First-principles data

(001) SnF4 surface, reaction Sn(PMe3)* + PMe3(g) → Sn(PMe3)2* at a top Sn atom (originally bonded to 6 F), 1.65 nm² cell / rev-vdW-DF2//r²SCAN+rVV10 (remark: not checked against measurements; a state may be metastable) / reaction energy of the ligand's uptake 0.18 eV
five-coordinate site of α-AlF3(01-12), reaction AlBr2* + F* + SiBr4(g) → AlBr3* + SiFBr3(g) at a top Al atom (originally bonded to 5 F), 1.92 nm² cell / r²SCAN+rVV10 (remark: not checked against measurements; a state may be metastable) / reaction energy of the ligand's uptake 1.37 eV
fluorinated wurtzite ZnO(10-10), with 11.9 F per nm², reaction Zn* + F* + Zn(C2H5)2(g) → Zn(C2H5)* + ZnF(C2H5)(g) at a top Zn atom (originally bonded to 4 F and 1 O), 1.34 nm² cell / r²SCAN+rVV10 (remark: not checked against measurements; the surface is metastable, as it has a lower form) / reaction energy of the ligand's uptake 0.29 eV
(110) MgF2 surface, reaction Mg(hfac)* + F* + Hhfac(g) → Mg(hfac)2* + HF(g) at a top Mg atom (originally bonded to 5 F), 1.58 nm² cell / r²SCAN+rVV10 (remark: not checked against measurements; a state may be metastable) / reaction energy of the ligand's uptake 0.47 eV
surface-fluorinated α-Al2O3(0001), 15.3 F nm⁻², reaction Al* + DME(g) → Al(DME)* (DME = 1,2-dimethoxyethane) at a top Al atom (originally bonded to 3 O and 3 F), 1.37 nm² cell / r²SCAN+rVV10 (remark: not checked against measurements; a state may be metastable) / reaction energy of the ligand's uptake 0.16 eV
GaF3(01-12) at its fivefold site, reaction Ga(acac)2* + F* + Sn(acac)2(g) → Ga(acac)3* + SnF(acac)(g) at a top Ga atom (originally bonded to 5 F), 2.01 nm² cell / r²SCAN+rVV10 (remark: not checked against measurements; a state may be metastable) / reaction energy of the ligand's uptake 0.89 eV
β-ZrF4 (-111) surface, reaction ZrCl2* + F* + HCl(g) → ZrCl3* + HF(g) at a top Zr atom (originally bonded to 6 F), 1.80 nm² cell / rev-vdW-DF2//r²SCAN+rVV10 (remark: not checked against measurements; a state may be metastable) / reaction energy of the ligand's uptake 0.47 eV
amorphous HfF4 (a-HfF4), reaction Hf* + F* + CH3OH(g) → Hf(OCH3)* + HF(g) at a top Hf atom (originally bonded to 6 F), 1.39 nm² cell / RPBE//r²SCAN+rVV10 (remark: not checked against measurements; one site of one small amorphous model) / reaction energy of the ligand's uptake 0.25 eV
clean Cu2O(111) surface, reaction Cu* + Hacac(g) → Cu(acac)* + H* (on O) at a top Cu atom (originally bonded to 1 O), 1.24 nm² cell / rev-vdW-DF2//r²SCAN+rVV10 (remark: not checked against measurements) / reaction energy of the ligand's uptake -0.99 eV
fluorinated anatase TiO2(101), with 10.3 F per nm², reaction Ti(acac)3* + F* + Sn(acac)2(g) → Ti(acac)4* + SnF(acac)(g) at a top Ti atom (originally bonded to 4 O and 2 F), 1.16 nm² cell / rev-vdW-DF2//r²SCAN+rVV10 (remark: not checked against measurements; a state may be metastable; crowded by its periodic images) / reaction energy of the ligand's uptake 0.42 eV
(0001) LaF3 surface, reaction La* + F* + H2O(g) → La(OH)* + HF(g) at a top La atom (originally bonded to 9 F), 1.33 nm² cell / ωB97M-V//r²SCAN+rVV10 (remark: not checked against measurements) / reaction energy of the ligand's uptake 0.56 eV
amorphous-phase HfO2, θ(F) = 6.7 nm⁻², reaction Hf* + F* + H(Me2amd)(g) → Hf(Me2amd)* + HF(g) (Me2amd = N,N'-dimethylacetamidinate) at a top Hf atom (originally bonded to 5 F and 1 O), 1.19 nm² cell / ωB97M-V//r²SCAN+rVV10 (remark: not checked against measurements; one patch of a glass that a learned potential made; the surface is metastable, as it has a lower form) / reaction energy of the ligand's uptake -0.06 eV
(01-12) InF3 surface, reaction In(CH3)* + F* + CH4(g) → In(CH3)2* + HF(g) at a top In atom (originally bonded to 6 F), 1.17 nm² cell / RPBE//r²SCAN+rVV10 (remark: not checked against measurements; a state may be metastable) / reaction energy of the ligand's uptake 2.19 eV
fluorinated rutile SnO2(110), with 9.3 F per nm², reaction Sn* + F* + HCl(g) → SnCl* + HF(g) at a top Sn atom (originally bonded to 5 O and 1 F), 1.29 nm² cell / r²SCAN+rVV10 (remark: not checked against measurements; sensitive to the slab's thickness) / reaction energy of the ligand's uptake -0.22 eV
β-ZrF4 (100) surface, reaction ZrCl3* + F* + HCl(g) → ZrCl4* + HF(g) at a top Zr atom (originally bonded to 6 F), 1.54 nm² cell / ωB97M-V//r²SCAN+rVV10 (remark: not checked against measurements; a state may be metastable) / reaction energy of the ligand's uptake 0.82 eV
surface-fluorinated monoclinic HfO2(-111) (F coverage: 18.3 atoms/nm²), reaction Hf(HCOO)2* + F* + HCOOH(g) → Hf(HCOO)3* + HF(g) at a top Hf atom (originally bonded to already come out onto the surface, 6.3 Å from its site, and has 6 F), in a rebuilt form of the surface, 1.31 nm² cell / RPBE//r²SCAN+rVV10 (remark: not checked against measurements; the surface has many rebuilt forms, and lower ones may exist; the surface is metastable, as it has a lower form) / reaction energy of the ligand's uptake 0.78 eV
ScF3(100) at its fivefold site, reaction Sc(CH3)* + F* + Al(CH3)3(g) → Sc(CH3)2* + AlF(CH3)2(g) at a top Sc atom (originally bonded to 5 F), 1.62 nm² cell / ωB97M-V//r²SCAN+rVV10 (remark: not checked against measurements; a state may be metastable) / reaction energy of the ligand's uptake 1.27 eV
fluorinated (111) surface of cubic bixbyite In2O3, 3.4 F atoms/nm², reaction In(Me2amd)* + F* + H(Me2amd)(g) → In(Me2amd)2* + HF(g) (Me2amd = N,N'-dimethylacetamidinate) at a top In atom (originally bonded to 3 O and 3 F), 1.78 nm² cell / RPBE//r²SCAN+rVV10 (remark: not checked against measurements; a state may be metastable) / reaction energy of the ligand's uptake 1.99 eV
YF3(010), reaction Y(NMe2)2* + F* + HNMe2(g) → Y(NMe2)3* + HF(g) at a top Y atom (originally bonded to 8 F), 1.66 nm² cell / r²SCAN+rVV10 (remark: not checked against measurements; a state may be metastable) / reaction energy of the ligand's uptake 3.40 eV
fluorinated β-Ga2O3(010), with 11.6 F per nm², reaction GaI* + F* + SiI4(g) → GaI2* + SiFI3(g) at a top Ga atom (originally bonded to 3 F and 2 O), 1.37 nm² cell / RPBE//r²SCAN+rVV10 (remark: not checked against measurements; a state may be metastable; the surface is metastable, as it has a lower form) / reaction energy of the ligand's uptake 0.16 eV
amorphous AlOF (a-AlOF), reaction Al* + F* + HBr(g) → AlBr* + HF(g) at a top Al atom (originally bonded to 4 F and 2 O), in a rebuilt form of the surface, 1.39 nm² cell / ωB97M-V//r²SCAN+rVV10 (remark: not checked against measurements; one site of one small amorphous model) / reaction energy of the ligand's uptake 0.16 eV
adatom-bearing Rh(111), reaction Rh(hfac)2* + Hhfac(g) → Rh(hfac)3* + 0.5 H2(g) at the added Rh atom (originally bonded to 3 Rh), 1.55 nm² cell / r²SCAN+rVV10 (remark: not checked against measurements; a state may be metastable; crowded by its periodic images; its electronic state is in doubt; r2SCAN+rVV10's magnetism here may be an artefact) / reaction energy of the ligand's uptake -0.92 eV
fluorinated (111) surface of cubic bixbyite Y2O3, 3.1 F atoms/nm², reaction Y* + F* + Al(CH3)3(g) → Y(CH3)* + AlF(CH3)2(g) at a top Y atom (originally bonded to 3 O and 3 F), 1.94 nm² cell / RPBE//r²SCAN+rVV10 (remark: not checked against measurements) / reaction energy of the ligand's uptake 1.03 eV
(10-14) MgCl2 surface, reaction Mg* + THF(g) → Mg(THF)* at a top Mg atom (originally bonded to 5 Cl), 1.56 nm² cell / rev-vdW-DF2//r²SCAN+rVV10 (remark: not checked against measurements) / reaction energy of the ligand's uptake -1.07 eV
(110) NiF2 surface, reaction NiCl* + F* + SiCl4(g) → NiCl2* + SiFCl3(g) at a top Ni atom (originally bonded to 5 F), 1.20 nm² cell / HSE06-D3(BJ)//r²SCAN+rVV10 (remark: not checked against measurements; a state may be metastable) / reaction energy of the ligand's uptake -0.51 eV